| Formula | Space group | System | Functional | Result |
|---|---|---|---|---|
| BaSrIn4O8 | P-31m | - | r2SCAN | formation energy -2.04 eV per atom |
| tetragonal HfAgGe2 | P4/nmm | - | HSE06 | calculated band gap 0.00 eV |
| cubic silicon ditelluride | Pa-3 | - | rVV10 | volume 29.7 Å³ per atom |
| orthorhombic Pb3SnSeTe2S | Pmm2 | -1.6% biaxial strain in the (001) plane | PET-OMAD-S (machine-learned potential) | energy relative to the unstrained cell 4.117 meV/atom; mean in-plane stress, positive in tension -1.388 GPa |
| monoclinic Pd2Cu2Ag3 | Cm | - | EAM (force field) | volume 15.0 Å³ per atom |
| cubic Ag3NO4 | P-43m | - | optPBE-vdW | density of states within about 0.2 eV of the Fermi level 0.112 states/eV per atom; shear modulus (Hill average) 7.40 GPa; Young's modulus (Hill average) 21.56 GPa; elastic constant C11 108.3 GPa; elastic constant C12 68.62 GPa; elastic constant C44 3.27 GPa |
| FeN | I4/mmm | - | r2SCAN | density of states within about 0.4 eV of the Fermi level 0.769 states/eV per atom; shear modulus (Hill average) 76.67 GPa; Young's modulus (Hill average) 203.5 GPa; largest spin moment on one atom 3.265 μB; Poisson's ratio (Hill average) 0.328; longitudinal speed of sound in a polycrystal 6.784 km/s |
| cubic tungsten carbide | P2_13 | - | RPA@r2SCAN | energy relative to the P4/nmm structure 507.1 meV/atom |